[DFT-r2SCAN] CaGa2S2Se2 (Cccm, no. 66) (remark: without LO-TO splitting): maximum zone-center phonon frequency (no LO-TO splitting) = 385 cm-1
[DFT-r2SCAN] HgZnSe2 (I-42d), at 4.5 GPa: computed band gap E_g = 0.60 eV